Computed values

Compound; Space group; System; Functional; Result
Cd1 Pt2 Sc1; P4/mmm; at the lattice parameters of ScPt2Zn; MACE-MPA-0 (machine-learned potential); "shear modulus (VRH average) 57.75 GPa; Hill Young's modulus E_H 159.9 GPa; elastic modulus C11 258.2 GPa; elastic modulus C12 241.4 GPa; elastic modulus C13 180.7 GPa; elastic modulus C33 362.3 GPa"
Cl2 K1 Tl1; R-3m; -; DFT-r2SCAN; "shear modulus (VRH average) 8.61 GPa; Hill Young's modulus E_H 22.70 GPa; elastic modulus C11 31.40 GPa; elastic modulus C12 12.22 GPa; elastic modulus C13 18.08 GPa"
Al1 Bi1 Co2 Ta2; I-42d; -; SevenNet-0 (machine-learned potential); "shear modulus (VRH average) 37.06 GPa; Hill Young's modulus E_H 102.5 GPa; elastic modulus C11 227.5 GPa; elastic modulus C12 120.1 GPa; elastic modulus C13 105.7 GPa; elastic modulus C33 203.5 GPa"
Al1 Na1 Se2; I4/mcm; -; optPBE-vdW; "shear modulus (VRH average) 10.45 GPa; Hill Young's modulus E_H 28.11 GPa; elastic modulus C11 34.40 GPa; elastic modulus C12 32.76 GPa; elastic modulus C13 10.76 GPa"